{"compound": "tetragonal AgAu2Cu2Sn", "space_group": "P-4m2", "method": "DFT (PBEsol)", "volume per atom [Å³/atom]": 18.6}
{"compound": "Cu3TaS2Te2", "space_group": "Cmm2", "system": "+3% uniaxial strain along [010]", "method": "r2SCAN meta-GGA", "remark": "without LO-TO splitting", "ω_max(Γ) [cm-1]": 409}